{"formula": "reaction WHOF3* + H* → WOF3* + H2* on the W(110) surface", "xc": "RPBE//rev-vdW-DF2", "remark": "this method puts whole depositions too far uphill", "ΔrE for separately adsorbed species [eV]": 0.00}